Calculations on crystalline Si3Ge (P-4m2) with 7.5×10²⁰ cm⁻³ of B impurities at 6.25% Ge-site occupancy (ordered-alloy model without spin-orbit coupling, periodic arrangement of neutral dopant atoms, undoped bulk r2SCAN cell dimensions) with LAK on r2SCAN geometries (remark: the same calculation in HSE06 missed its lab check) yield a theoretical hole-induced band gap change in the pristine host (jellium model, equal carrier density) of 0.015 eV, a hole optical effective mass (undoped host, same hole concentration, jellium background) of 0.360 m_e and an unscreened plasma frequency ħω_p (undoped host, same hole density, compensating jellium) of 1.70 eV.